First-principles data

compound	symmetry	method	remark	formation energy from the elements [eV per atom]
Gd2NiGa10	I4/mmm	PBE+U	-	-0.38
SiGe7	P3m1	r2SCAN	doubtful: it includes the strain energy of another functional's geometry	0.01
Ni4GeSi	P-6m2	SevenNet-l3i5 (machine-learned potential)	-	-0.41
SiGe	Pmma	r2SCAN	-	0.01